PET-OMAD-S (machine-learned potential) run on tetragonal Cs₃Ag₂Cl₃Br₂(100) (I4/mmm), 5.1-Å-thick slab finished: surface energy per unit area = 0.12 J/m²
optB86b-vdW run on hexagonal Hf₂Se(101̄0) (P6₃/mmc), 11.8-Å-thick slab (remark: doubtful: it includes the strain energy of another functional's geometry) finished: surface energy per unit area = 2.34 J/m²
r2SCAN+SOC run on tetragonal LaAuZn₂Ge(100) (I4mm), 6.3-Å-thick slab (remark: doubtful: the cell's symmetry or starting geometry may have kept it from a lower structure) finished: surface energy per unit area = 1.23 J/m²
PBEsol run on tetragonal CaPd₂In₇(100) (I4/mmm), 6.9-Å-thick slab finished: surface energy per unit area = 0.84 J/m²
r2SCAN+rVV10 run on tetragonal SrCoSi(100) (P4/nmm), 7.7-Å-thick slab finished: surface energy per unit area = 1.34 J/m²
r2SCAN+SOC run on rhombohedral KScSe₂(112̄0) (R3m), 17.7-Å-thick slab (remark: doubtful: it includes the strain energy of another functional's geometry) finished: surface energy per unit area = 0.53 J/m²
MACE-MPA-0 (machine-learned potential) run on trigonal PdAuCuSn₂(112̄0) (P3m1), 8.8-Å-thick slab finished: surface energy per unit area = 0.61 J/m²
r²SCAN run on tetragonal Zr₅TaZn₄(110) (P4/mmm), 9.4-Å-thick slab finished: surface energy per unit area = 1.83 J/m²
r²SCAN run on monoclinic VNbO₄(010) (C2/c), 10.0-Å-thick slab (remark: doubtful: the cell isn't fully relaxed) finished: surface energy per unit area = 0.32 J/m²
PET-OMAD-S+D3(BJ) (machine-learned potential) run on delafossite ScCuO2 (R-3m), (11-20) surface, 6.4 Å film finished: surface energy per unit area = 1.43 J/m²
r²SCAN run on Ga3N2P (P3m1), (11-20) surface, 6.8 Å film finished: surface energy per unit area = 0.76 J/m²
HSE06 run on rhombohedral AgInSe₂(112̄0) (R3̄m), 3.9-Å-thick slab (remark: doubtful: it includes the strain energy of another functional's geometry) finished: surface energy per unit area = 0.05 J/m²
rev-vdW-DF2 run on Rb2SrSnTe4 (I-42m), (100) surface, 13.0 Å film (remark: doubtful: it includes the strain energy of another functional's geometry) finished: surface energy per unit area = 0.29 J/m²
BEEF-vdW run on hexagonal CaAuAs(112̄0) (P6̄m2), 15.2-Å-thick slab (remark: doubtful: it includes the strain energy of another functional's geometry) finished: surface energy per unit area = 0.69 J/m²
PET-OMAD-S (machine-learned potential) run on monoclinic Cu₂ZnSnSeTe₃(010) (Cm), 8.5-Å-thick slab finished: surface energy per unit area = 0.42 J/m²
HISS+SOC run on LaSc2Al2 (P4/mbm), (100) surface, 8.5 Å film (remark: doubtful: it includes the strain energy of another functional's geometry) finished: surface energy per unit area = 1.43 J/m²
HSE06 run on Nb5Cr (Cmmm), (010) surface, 13.4 Å film (remark: doubtful: it includes the strain energy of another functional's geometry) finished: surface energy per unit area = 2.20 J/m²
HSE06 run on monoclinic Rb₂Te₅(110) (C2/m), 6.7-Å-thick slab finished: surface energy per unit area = 0.11 J/m²
PBEsol run on tetragonal Ru₂CoNiAl₄(100) (I4/mmm), 4.2-Å-thick slab finished: surface energy per unit area = 2.45 J/m²
PBEsol run on monoclinic VP₄(001) (C2/c), 5.4-Å-thick slab finished: surface energy per unit area = 1.10 J/m²
r2SCAN+rVV10 run on ZrNiGe (P63mc), (11-20) surface, 8.1 Å film finished: surface energy per unit area = 2.47 J/m²
SevenNet-l3i5 (machine-learned potential) run on orthorhombic Fe₅Ni₆Cu(010) (Cmmm), 15.8-Å-thick slab finished: surface energy per unit area = 2.09 J/m²
PET-OMat-S (machine-learned potential) run on monoclinic Sr₂PdAg(010) (P2₁/m), 6.9-Å-thick slab finished: surface energy per unit area = 0.54 J/m²
SevenNet-0 (machine-learned potential) run on trigonal HfTiNbN₃(112̄0) (P3m1), 7.7-Å-thick slab finished: surface energy per unit area = 2.08 J/m²